DFT results

With r2SCAN+rVV10, we obtain for GaS multilayer (N = 4) with stacking sequence (AbbA)(BccB)(AbbA)(BaaB) (stacking written from the bottom layer up, anion sites capitalized) a perpendicular separation of neighbouring atomic planes across the gap between layers 1 and 2 from the bottom of 3.182 angstrom, a perpendicular separation of neighbouring atomic planes across the gap between layers 2 and 3 from the bottom of 3.176 angstrom and a perpendicular separation of neighbouring atomic planes across the gap between layers 3 and 4 from the bottom of 3.207 angstrom.
Calculations on WSe2, 6 layers, stacked AbA BcB AbA CaC AbA BcB (stacking written from the bottom layer up, anion sites capitalized) with DFT-LDA (remark: not checked against measurements) yield a perpendicular separation of neighbouring atomic planes across the gap between layers 1 and 2 from the bottom of 3.076 angstrom, a perpendicular separation of neighbouring atomic planes across the gap between layers 2 and 3 from the bottom of 3.085 angstrom, a perpendicular separation of neighbouring atomic planes across the gap between layers 3 and 4 from the bottom of 3.089 angstrom, a perpendicular separation of neighbouring atomic planes across the gap between layers 4 and 5 from the bottom of 3.087 angstrom and a perpendicular separation of neighbouring atomic planes across the gap between layers 5 and 6 from the bottom of 3.077 angstrom.